DFT results

Crystal	Symmetry	Functional	First-stage gravimetric sulfur release capacity [%]
S6 Sb2 Si3	P-1	r2SCAN+rVV10	37.0